First-principles data

| crystal | system | theory | remark | result |
|---|---|---|---|---|
| reaction Al(N(CH3)2)2Br* → Al(N(CH3)2)Br* + N(CH3)2* on Al-terminated D023-ZrAl3(110) | - | harmonic transition-state theory on rev-vdW-DF2 | this method missed its lab check on barriers | log10(k_1/s⁻¹), forward step, T = 200 °C 6.4; log10(k_1/s⁻¹), forward step, T = 300 °C 7.6; log10(k_1/s⁻¹), forward step, T = 400 °C 8.5; log₁₀(k_−1/s⁻¹), reverse step, per site with θ = 1 for each reacting adsorbate, T = 300 °C 3.8; reactive sticking coefficient at 300 °C (log10) 0.0 |
| amorphous In-Ga-Zn oxide (In:Ga:Zn = 2:3:1) | O atom (bonded to 1 In, 1 Ga and 1 Zn; 3.83 Å from the defect) at an O vacancy with one H 3.4 Å away (charge -1; as H on metal; the missing O was bonded to 2 In, 1 Ga and 1 Zn; the metals nearest to the vacant site are In at 1.5 Å, In at 1.8 Å, In at 2.6 Å, In at 2.8 Å and Ga at 3.4 Å) | LAK on r2SCAN geometries | such values missed their lab check; a learned potential made the glass; metals trap two of the electrons, and in HSE06 such forms are almost never as stable as charge +1 | oxygen-17 quadrupolar coupling C_Q -4.48 MHz |
| Ge-Ge bond oxidation of GeH2(OH)-GeH3 (germanium cluster model) by H2O2 with F⁻ in aqueous solution | 3 more explicit waters, c(etchant) = 1 mol/L, etchant preassembled, oxidation in one step | ωB97M-V/C-PCM//B3LYP-D4 | this method missed its lab check; ωB97M-V's barriers for Ge and SiGe are far above those from measured etch rates | activation free energy at 25 °C (largest rise from the reactants or any earlier minimum) 118.3 kJ/mol; log10 of the Eyring rate constant per bond (s⁻¹) at 25 °C and 1 M preassociated etchant -7.9 |
| gas-phase abstraction reaction of Ta(CH3)3Cl2 with CH3 to give Ta(CH3)3Cl and CH3Cl | - | ωB97M-V//ωB97X-D3(BJ) | this method missed its lab check on activation energies; strong spin-orbit coupling is left out | enthalpy of the doublet transition state relative to the separated reactants at 298 K 85.9 kJ/mol |